DFT results

| compound | symmetry | case | theory | result |
|---|---|---|---|---|
| intermetallic La₅AuSn₃ | P6₃/mcm | - | r2SCAN | electron occupation of the 5s subshell per tin atom 1.4; occupied Sn 5s band center relative to the Fermi level -6.85 eV; electron occupation of the 5p subshell per tin atom 3.0; occupied Sn 5p band center relative to the Fermi level -1.45 eV |
| Br₈H₂KRu | C2/m | - | HSE06 | calculated band-gap energy 0.9 eV |
| silver platinum rhodium oxide Ag₃PtRh₃O₈ | C2/m | - | r2SCAN | m_e* 0.68 m₀ |
| copper mercury cobalt fluoride CuHgCoF₆ | C2/c | - | r²SCAN+U | formation energy relative to the convex hull 34 meV atom⁻¹; crystallographic density D_x 5.99 g/cm³; DFT+SOC formation energy -1.909 eV/atom |
| actinium rhodium silicide AcRh₂Si | Cmcm | - | r2SCAN | maximum ρλ over the transport axes 33.0 ×10⁻¹⁶ Ω m² |
| lanthanum ruthenium iridium silicide La₂RuIr₃Si₄ | P4̄m2 | 193Ir nuclear gamma resonance (NGR) spectrum | r2SCAN | mean IS (vs. metallic Ir) 0.89 mm/s |
| lanthanum iridium gold carbide La₂IrAuC | P4/mmm | - | r2SCAN | imaginary dielectric function ε_2 (interband only) at 3 eV 7.3; imaginary dielectric function ε_2 (interband only) at 5 eV 8.2 |
| intermetallic TaPt₂Cu | Pmmn | - | r2SCAN | electron occupation of the 5d subshell per tantalum atom 4.0; occupied Ta 5d band center relative to the Fermi level -3.72 eV; electron occupation of the 5d subshell per platinum atom 8.9; occupied Pt 5d band center relative to the Fermi level -4.34 eV; electron occupation of the 3d subshell per copper atom 9.7; occupied Cu 3d band center relative to the Fermi level -3.33 eV |
| tantalum nickel telluride TaNiTe₂ | Pmna | - | r²SCAN+rVV10 | maximum ρλ over the transport axes 92.0 ×10⁻¹⁶ Ω m² |
| L21 Ag₂InSc | - | - | r2SCAN | C_abs/V of a small sphere in water (400–700 nm) 16 μm²/μm³; C_abs/V of a small sphere in water (700–1350 nm) 5.8 μm²/μm³ |
| zinc rhodium fluoride Zn₂RhF₈ | C2/m | - | r2SCAN | m_e* 22.00 m₀ |
| AuGeSb | C2 | - | HSE06 | calculated band-gap energy 0.0 eV |